Formula	Symmetry	System	Functional	Remark	Substitution energy [eV]
MoSi2-type CuHf2	No. 139	Ni_Cu center, -0.8% (001) epitaxial strain, dopant fraction 1/9	DFT (PBEsol)	-	-0.52
lanthanum aluminum germanide LaAl2Ge2	No. 164	Sb_Ge center, 1-in-12 replacement	optB86b-vdW	doubtful: it includes the strain energy of another functional's geometry	0.43